DFT results

clean (111) surface of palladium, surface Pd atom (bonded to 9 Pd, and to N of the adsorbate; 0.1 Å above the adsorbate-free surface's top heavy atom; one of 2 alike) beside intact adsorbed SiMe2(NMe2)2, 0.95 nm⁻² coverage by r²SCAN+rVV10 => smallest bond length d(Pd–Pd) 2.76 Å, maximum Pd–Pd bond length 2.85 Å, palladium–nitrogen bond distance to the adsorbate 2.27 Å